DFT results

Ca on Hf's site next to interstitial H in monoclinic HfO2 in P21/c (net spin 1 μB at charge +2 and 0 μB at charge +1) was studied in r2SCAN meta-GGA (remark: the same atoms are lower as another defect; one charge would lose its carrier to a band; the host also self-traps holes; such energies were too low in their lab check), where its vertical hole photoionization energy of the defect in charge state +2 equals 0.87 eV.
Within r2SCAN meta-GGA, the v_O-v_O complex in HfZrO4 in Pc, monoclinic (on the O site with 2 Hf + 1 Zr neighbours at a mean 2.11 Å and the O site with 2 Hf + 2 Zr neighbours at a mean 2.19 Å, net spin 1 μB at charge -1 and 0 μB at charge -2, in a metastable form at charge -1) (remark: one charge is never the lowest (negative U); such energies were too low in their lab check) is found to have a vertical photoionization energy for electron emission from charge state -2 of 1.10 eV.
A Cr_Ti center in rutile (TiO2) (net spin 1 μB at charge +1 and 2 μB at charge 0) was studied in DD-r2SCAN (remark: a lower electronic state was found; depends on the cell's size; the host also self-traps holes; such values missed their lab check), where its vertical hole photoionization energy of the defect in charge state +1 equals 1.84 eV.
Within DD-r2SCAN, a Pt_Zr center in baddeleyite (ZrO2) (net spin 2 μB at charge +2 and 1 μB at charge +1) (remark: the same atoms are lower as another defect; the host also self-traps holes; such values missed their lab check) is found to have a vertical hole photoionization energy of the defect in charge state +2 of 1.46 eV.
Within r2SCAN meta-GGA, Ni on Cd's site in zinc-blende CdTe in F-43m (net spin 2 μB at charge 0 and 1 μB at charge -1) (remark: such energies were too low in their lab check) is found to have a vertical photoionization energy for electron emission from charge state -1 of 0.33 eV, a vertical transition energy for radiative hole capture, initial charge state -1 of 0.84 eV and a vertical hole photoionization energy of the defect in charge state 0 of 1.15 eV.
Within HSE06 hybrid DFT, Sb on Al's site in rhombohedral LaAlO3 in R-3c (net spin 1 μB at charge +1 and 0 μB at charge 0) (remark: one charge is never the lowest (negative U); such energies were too low in their lab check) is found to have a vertical photoionization energy for electron emission from charge state 0 of 3.15 eV and a vertical transition energy for radiative hole capture, initial charge state 0 of 2.32 eV.
Within r2SCAN meta-GGA, the v_As-C_As complex in zinc blende GaAs in F-43m, cubic (net spin 0 μB at charge 0 and 1 μB at charge -1, in a metastable form at charge 0) (remark: one charge is never the lowest (negative U); such energies were too low in their lab check) is found to have a vertical photoionization energy for electron emission from charge state -1 of 0.46 eV and a vertical transition energy for radiative hole capture, initial charge state -1 of 0.50 eV.
Within DD-r2SCAN, the v_Zn-N_O complex in zincite (ZnO) (net spin 2 μB at charge +1 and 1 μB at charge 0, in a metastable form at charge +1) (remark: one charge is never the lowest (negative U); such values missed their lab check) is found to have a vertical photoionization energy for electron emission from charge state 0 of 2.35 eV and a vertical transition energy for radiative hole capture, initial charge state 0 of 1.00 eV.
Within r2SCAN meta-GGA, a Sr_Ga center in β-Ga2O3 (on the Ga site with 6 O neighbours at a mean 2.00 Å, net spin 2 μB at charge +1 and 1 μB at charge 0, in a metastable form at charge 0) (remark: the same atoms are lower as another defect; one charge would lose its carrier to a band; the host also self-traps holes; such energies were too low in their lab check) is found to have a vertical hole photoionization energy of the defect in charge state +1 of 0.73 eV.
The P_Si-P_Si complex in β-Si3N4 in P63/m, hexagonal (net spin 0 μB at charge 0 and 1 μB at charge -1) was studied in HISS (remark: it has rearranged away from the named sites; one charge is never the lowest (negative U); such values missed their lab check), where its vertical photoionization energy for electron emission from charge state -1 equals 3.55 eV and its vertical transition energy for radiative hole capture, initial charge state -1 equals 3.07 eV.
The Zr_Si-S_O complex in α-quartz SiO2 (net spin 1 μB at charge -1 and 0 μB at charge -2) was studied in r2SCAN meta-GGA (remark: it has rearranged away from the named sites; such energies were too low in their lab check), where its vertical photoionization energy for electron emission from charge state -2 equals 2.41 eV and its vertical transition energy for radiative hole capture, initial charge state -2 equals 4.19 eV.
The Te_Si-In_Si complex in diamond cubic Si (net spin 0 μB at charge +1 and 1 μB at charge 0) was studied in r2SCAN meta-GGA (remark: depends on the cell's size; such energies were too low in their lab check), where its vertical photoionization energy for electron emission from charge state 0 equals 0.08 eV, its vertical transition energy for radiative hole capture, initial charge state 0 equals 0.69 eV and its vertical hole photoionization energy of the defect in charge state +1 equals 0.74 eV.